First-principles data

AbA/CaC/AbA-stacked 3-layer H-MoTe2, stacking listed bottom to top, anions in uppercase, under an out-of-plane electric field D/ε0, positive pointing up, fixed atomic positions, step = top minus bottom vacuum potential, excluding the drop of the applied field itself; HSE06 on r2SCAN+rVV10 geometries (remark: not checked against measurements); step in electrostatic potential at an applied E-field of -2 V nm⁻¹: -3747.0 mV; step in electrostatic potential at an applied E-field of 0 V nm⁻¹: 0.0 mV; step in electrostatic potential at an applied E-field of 2 V nm⁻¹: 3746.9 mV
AbA BcB CaC van der Waals homostructure of 3 MoSe2 layers, stacking listed bottom to top, anions in uppercase, under an out-of-plane electric field D/ε0, positive pointing up, fixed atomic positions, step = top minus bottom vacuum potential, excluding the drop of the applied field itself; HSE06 on r2SCAN+rVV10 geometries (remark: not checked against measurements); step in electrostatic potential at an applied E-field of -2 V nm⁻¹: -3413.2 mV; step in electrostatic potential at an applied E-field of 0 V nm⁻¹: -94.5 mV; step in electrostatic potential at an applied E-field of 2 V nm⁻¹: 3223.8 mV
an α-In2Se3-type monolayer of Ga2Se3 in its polar form, the polar form is taken with its fourfold metal below and sixfold above, in an applied vertical field D/ε0, positive upward, atoms held fixed, steps are vacuum above minus below, without the applied field's own drop; LDA (remark: not checked against measurements); step in electrostatic potential at an applied E-field of -2 V nm⁻¹: -2842.5 mV; step in electrostatic potential at an applied E-field of -1 V nm⁻¹: -2025.8 mV; step in electrostatic potential at an applied E-field of -0.4 V nm⁻¹: -1535.4 mV; step in electrostatic potential at an applied E-field of 0 V nm⁻¹: -1208.5 mV; step in electrostatic potential at an applied E-field of 0.4 V nm⁻¹: -881.6 mV; step in electrostatic potential at an applied E-field of 1 V nm⁻¹: -391.0 mV
parallel-stacked bilayer InSe in the AbbA BccB configuration, stacking listed bottom to top, anions in uppercase, under an out-of-plane electric field D/ε0, positive pointing up, fixed atomic positions, step = top minus bottom vacuum potential, excluding the drop of the applied field itself; r2SCAN+rVV10 (remark: not checked against measurements); step in electrostatic potential at an applied E-field of -2 V nm⁻¹: -2875.3 mV; step in electrostatic potential at an applied E-field of -1 V nm⁻¹: -1438.0 mV; step in electrostatic potential at an applied E-field of -0.4 V nm⁻¹: -575.9 mV; step in electrostatic potential at an applied E-field of 0 V nm⁻¹: -1.1 mV; step in electrostatic potential at an applied E-field of 0.4 V nm⁻¹: 573.7 mV; step in electrostatic potential at an applied E-field of 1 V nm⁻¹: 1435.8 mV
a parallel bilayer of WSe2 in AbA BcB stacking, sites lettered from the bottom, anions in capitals, in an applied vertical field D/ε0, positive upward, atoms held fixed, steps are vacuum above minus below, without the applied field's own drop; rev-vdW-DF2 (remark: not checked against measurements); step in electrostatic potential at an applied E-field of -2 V nm⁻¹: -2320.2 mV; step in electrostatic potential at an applied E-field of -1 V nm⁻¹: -1186.5 mV; step in electrostatic potential at an applied E-field of -0.4 V nm⁻¹: -506.8 mV; step in electrostatic potential at an applied E-field of 0 V nm⁻¹: -53.3 mV; step in electrostatic potential at an applied E-field of 0.4 V nm⁻¹: 400.1 mV; step in electrostatic potential at an applied E-field of 1 V nm⁻¹: 1079.9 mV
antiparallel-stacked SnSe2 bilayer in the AbC AcB configuration, stacking listed bottom to top, anions in uppercase, under an out-of-plane electric field D/ε0, positive pointing up, fixed atomic positions, step = top minus bottom vacuum potential, excluding the drop of the applied field itself; rev-vdW-DF2 (remark: not checked against measurements); step in electrostatic potential at an applied E-field of -2 V nm⁻¹: -2169.6 mV; step in electrostatic potential at an applied E-field of -1 V nm⁻¹: -1068.8 mV; step in electrostatic potential at an applied E-field of -0.4 V nm⁻¹: -408.7 mV; step in electrostatic potential at an applied E-field of 0 V nm⁻¹: 31.4 mV; step in electrostatic potential at an applied E-field of 0.4 V nm⁻¹: 471.6 mV; step in electrostatic potential at an applied E-field of 1 V nm⁻¹: 1131.6 mV
R-stacked bilayer of trigonal prismatic WS2 with the top-layer anions directly above the bottom-layer metal atoms, stacking listed bottom to top, anions in uppercase, under an out-of-plane electric field D/ε0, positive pointing up, fixed atomic positions, step = top minus bottom vacuum potential, excluding the drop of the applied field itself; HSE06 on r2SCAN+rVV10 geometries (remark: not checked against measurements); step in electrostatic potential at an applied E-field of -2 V nm⁻¹: -2062.7 mV; step in electrostatic potential at an applied E-field of 0 V nm⁻¹: -47.6 mV; step in electrostatic potential at an applied E-field of 2 V nm⁻¹: 1967.1 mV
antiparallel-stacked SnS2 bilayer in the AbC AcB configuration, stacking listed bottom to top, anions in uppercase, under an out-of-plane electric field D/ε0, positive pointing up, fixed atomic positions, step = top minus bottom vacuum potential, excluding the drop of the applied field itself; HSE06 on r2SCAN+rVV10 geometries (remark: not checked against measurements); step in electrostatic potential at an applied E-field of -2 V nm⁻¹: -1876.3 mV; step in electrostatic potential at an applied E-field of 0 V nm⁻¹: 5.6 mV; step in electrostatic potential at an applied E-field of 2 V nm⁻¹: 1887.7 mV